DFT results

Formula  Space group  System  Theory  Remark  Result
MgAl2O4 (amorphous)  -  reaction Al-O + H2O → Al-OH + H-O of one molecule with one Al-O bond, one site chosen for a low-lying TS, bond length 1.84 Å, attacked Al neighbors: 5 O, leaving O neighbors: 2 Al + 1 Mg, angles to the bond: 94°, 141°  PBE0-D3(BJ) on r²SCAN+rVV10 geometries  the same calculation in r2SCAN+rVV10 missed its lab check on reaction energies; a learned potential made the glass; other bonds change too; the search is unsure in glasses with a metal  energy of reaction from the separated gas molecule and glass, negative when energetically favored -0.66 eV
electron-induced loss of a singly charged iodine cation from gas-phase CHI2 leaving neutral CHI and 2 free electrons  -  -  ωB97M-V//ωB97X-D3(BJ)  not checked against measurements; a ground state's spin is unsure  0 K thermochemical threshold energy 12.73 eV
substrate-free ZrO2 film 5 cation layers thick, cut parallel to the (111) plane of the monoclinic P21/c crystal  -  p(2×1) cell, clean slab  r²SCAN+rVV10  not checked against measurements  average cation Bader charge in cation layer 1 from the surface (averaged over both surfaces) 2.63 e; average cation Bader charge in cation layer 2 from the surface (averaged over both surfaces) 2.67 e; average cation Bader charge in cation layer 3 from the surface (averaged over both surfaces) 2.67 e
ZnGaInO4  #10  oxygen interstitial (O_{i}), ordered-cation model, N↑ − N↓ equivalent to 0 μB at q = +2 and 1 μB at q = +1  DD-r²SCAN  -  (+/2+) charge transition level above the VBM 0.86 eV; (+/2+) charge transition level below the CBM 3.22 eV